First-principles data

PBEsol+DMFT run on tetragonal W₂Ta₅Mo (space group P4/mmm, No. 123) finished: largest long-lived d-shell local moment in the paramagnetic state = 0.082 μ_B, largest unscreened (instantaneous) d-shell local moment = 1.724 μ_B, quasi-particle mass in units of the bare band mass = 1.016
DFT-HSE06 run on tetragonal NbWMo₂ (space group P4/mmm, No. 123), neutral molybdenum antisite on the niobium site (Mo_Nb), 32-atom supercell, referenced to the pure elements (remark: doubtful: it includes the strain energy of another functional's geometry) finished: formation energy E_f = 0.34 eV